DFT results

SnRh2Ca6 (Immm) | r2SCAN | average Bader volume of Ca: 17.5 Å^3 | average Bader volume of Rh: 39.7 Å^3 | average Bader volume of Sn: 58.3 Å^3
ZrBi3Rb3S8 (R-3m) | HSE06 | calculated energy band gap: 2.45 eV
La6SbAs5 (C2/m) | r²SCAN+rVV10 | Bader partial charge averaged over La sites: 1.66 e | Bader partial charge averaged over Sb sites: -1.56 e | Bader partial charge averaged over As sites: -1.68 e
K2LiRhBr6 (P-3m1) | r²SCAN+rVV10 shifted to the HSE06 gap | direct-transition absorption onset at α = 1 × 10⁴ cm⁻¹: 3.07 eV | calculated energy difference ΔE (absorption onset minus band gap): 0.24 eV | direct-transition absorption onset at α = 10 × 10⁴ cm⁻¹: 3.74 eV | optical absorption coefficient for vertical transitions at a wavelength of 589 nm: 0.00 per μm | ideal PCE at 0.5 μm absorber thickness (direct transitions only): 3.8 %
ZrK2Si3O9 (P63/m) | r2SCAN | C11: 122 GPa | C12: 23.8 GPa | C13: 44.1 GPa | C33: 164 GPa | C44: 31.6 GPa
InWO4 (P21/c) | r²SCAN+U shifted to the HSE06 gap | calculated energy difference ΔE (absorption onset minus band gap): 0.51 eV | direct-transition absorption onset at α = 10 × 10⁴ cm⁻¹: 1.25 eV | optical absorption coefficient for vertical transitions at a wavelength of 589 nm: 1.8 per μm | ideal PCE at 0.5 μm absorber thickness (direct transitions only): 14.6 %
K2Ba2NpO6 (C2/m) | r2SCAN | average electron effective mass: 11.00 m₀
CuY2Ge3 (Pmm2) | r2SCAN | main component Vzz of the EFG tensor at Cu: 0.86 ×10²¹ V/m² | EFG asymmetry (Cu): 0.27 | magnitude of CQ(Cu): 4.58 MHz | highest nuclear quadrupole resonance frequency of copper: 2.32 MHz
ordered Sn0.25Ge0.5Si0.25 (I-42d) | HSE06 | calculated lowest direct bandgap: 1.05 eV | calculated band gap with SOC: 0.87 eV | calculated minimum direct band gap with spin-orbit coupling: 0.95 eV
RaMgS2 (Pmmn) | r²SCAN+rVV10 shifted to the HSE06 gap | long-wavelength index of refraction: 2.14 | high-frequency relative permittivity: 4.58 | n(589 nm): 2.22 | birefringence in the long-wavelength limit: 0.027 | double refraction for 589 nm light: 0.034 | Vd: 21
Tl2YScS4 (P2/m) | r²SCAN+rVV10 | calculated lowest direct bandgap: 1.47 eV | calculated band gap with SOC: 1.04 eV
Ir3La8 (R-3) | r2SCAN | real permittivity ε′ at 633 nm: -4.6 | imaginary part of the relative permittivity at 633 nm: 16
Hg3GeS2F6 (P-3m1) | r²SCAN+rVV10 | Bader partial charge averaged over Hg sites: 0.78 e | Bader partial charge averaged over Ge sites: 2.80 e | Bader partial charge averaged over S sites: -0.29 e | Bader partial charge averaged over F sites: -0.76 e
SrNiRhSi2 (I-4m2) | r2SCAN | Ni 3d orbital occupancy per atom: 8.9 | normalized first moment of the occupied Ni 3d projected density of states about EF: -2.38 eV | Rh 4d orbital occupancy per atom: 8.5 | normalized first moment of the occupied Rh 4d projected density of states about EF: -3.40 eV | Si 3p orbital occupancy per atom: 3.1 | normalized first moment of the occupied Si 3p projected density of states about EF: -3.37 eV
AgKRbF6 (Cm) | r²SCAN shifted to the HSE06 gap | n (λ = 589 nm, E at 7° to c): 1.77 | refractive index at 589 nm for light polarized along b: 1.86 | RI at 589 nm (almost normal to the bc plane): 2.04
C13H12N2O2 (P21) | r²SCAN+rVV10 | N 2p orbital occupancy per atom: 2.8 | barycentre of the filled part of the N 2p band referenced to the valence band edge Ev: -6.57 eV
Ba5P (C2/m) | r2SCAN | average volume per atom: 53.0 Å³ per atom
MnCaOSe (Pnma) | r²SCAN shifted to the HSE06 gap | refractive index na at 589 nm: 2.28 | refractive index at 589 nm for light polarized along b: 2.43 | refractive index along the c axis at 589 nm: 2.30
CeCrBO5 (C2/c) | r²SCAN+U | average volume per atom: 10.3 Å³ per atom
Cu3GeF8 (C222) | r2SCAN | E_f: -1.89 eV per atom
Sn4Au3ScSr2 (P-4m2) | r2SCAN | color coordinate L*: 75 | CIE a*: 2 | CIELAB yellow-blue coordinate b*: 3 | CIELAB chroma: 4
GdCuAl2 (Cmmm) | r2SCAN | plasma frequency ωp: 3.80 eV | square root of the mean-square Fermi velocity: 4.89 ×10⁵ m/s | bulk resistivity × electron mean free path: 17.7 ×10⁻¹⁶ Ω m² | lowest Drude plasma frequency: 3.17 eV | largest principal value of ωp: 4.31 eV | ρ0λ along the best axis: 13.6 ×10⁻¹⁶ Ω m²
SrPd3In2 (P63/mmc) | r2SCAN | main component Vzz of the EFG tensor at Sr: -3.50 ×10²¹ V/m² | EFG asymmetry (Sr): 0.00 | magnitude of CQ(Sr): 25.8 MHz | highest nuclear quadrupole resonance frequency of strontium: 4.30 MHz | main component Vzz of the EFG tensor at In: 10.1 ×10²¹ V/m² | EFG asymmetry (In): 0.00
Ag3Mg2Y3 (Immm) | r2SCAN | average Bader volume of Y: 18.2 Å^3 | average Bader volume of Mg: 18.0 Å^3 | average Bader volume of Ag: 33.0 Å^3
Be3Pt4Ta (P4/mmm) | r2SCAN | spectral reflectance R(λ) at 450 nm: 52 % | spectral reflectance R(λ) at 550 nm: 55 % | spectral reflectance R(λ) at 633 nm: 58 % | spectral reflectance R(λ) at 650 nm: 58 %
Zr4O5N2 (P1) | r2SCAN | pressure coefficient of the band gap dE_g/dP: -2.6 meV/GPa | calculated hydrostatic deformation potential of the gap (dE_g/dlnV): 0.58 eV | calculated rate of change of the minimum vertical gap with the natural logarithm of volume: -0.02 eV | hydrostatic bulk modulus: 224 GPa
CuAgF4 (C2/c) | r²SCAN+U | average volume per atom: 12.2 Å³ per atom
MnAl(HPO4)2(OH)·6H2O (P-1) | r²SCAN+U+rVV10 | C24: 1.8 GPa | C25: -0.8 GPa | C26: -3.3 GPa | C34: -4.0 GPa | C35: 1.9 GPa | C36: -0.7 GPa
NiCoMn6 (P4/mmm) | r2SCAN | ρλ along the worst axis: 26.7 ×10⁻¹⁶ Ω m² | transport spin polarization Pt: -29 %
Sn3Se4 (C2/m) | r²SCAN+rVV10 | color coordinate L*: 68 | CIE a*: -4 | CIELAB yellow-blue coordinate b*: -4 | CIELAB chroma: 5
GaPd4Mn3 (I4/mmm) | r2SCAN | g(EF): 0.30 per eV per atom
Ir5WTa4 (P4/mmm) | r2SCAN | C11: 526 GPa | C12: 166 GPa | C13: 215 GPa | C33: 530 GPa | C44: 157 GPa | C66: 62.0 GPa